Simulation summary

Mg₆TiO₈ [#225], temperature: 600, mass of: Mg, mass: 87.6 by Boltzmann equation in the hybrid HSE06, with Mg's mass set to 87.6 => coherence fraction κC/κL at 600 K (HSE06 phonon BTE, one element's mass changed) 16.72 %, 4ph share of the total scattering rate of heat-carrying phonons at 600 K (HSE06 phonon BTE, mass substitution on one element) 12.0 %, 50% heat accumulation mean free path Λ50 at 600 K from the Boltzmann transport equation (HSE06, mass substitution on one element) 22.6 nm, κL along a at 600 K (HSE06 BTE, one element's mass changed) 3.97 W m⁻¹ K⁻¹, BTE-calculated LTC along the b axis at 600 K using the HSE06 hybrid functional with one element assigned a different mass 3.97 W m⁻¹ K⁻¹, HSE06 phonon thermal conductivity in the c direction at 600 K from the Boltzmann transport equation with the mass of one atomic species changed 3.97 W m⁻¹ K⁻¹